Computed values

[HSE] NiTe2 (Pa-3) (remark: doubtful: it includes the strain energy of another functional's geometry): E_form = -0.2 eV per atom [experiment: NiTe2 (P-3m1): formation enthalpy -21 kcal/mol (298 K)]